crystal  system  method  result
gaseous Cr(C6H6)2  -  PBE0-D3(BJ)  distance from the central Cr to the ligand C atom 2.125 Å; intrinsic atomic orbital (IAO) charge of the central Cr atom 0.62 e; q_Bader(Cr), central atom 0.99 e
gaseous CrCp⁻  septet, anion of: (cyclopentadienyl)chromium  ωB97X-D3(BJ)  distance from central Cr to ligand C 2.498 Å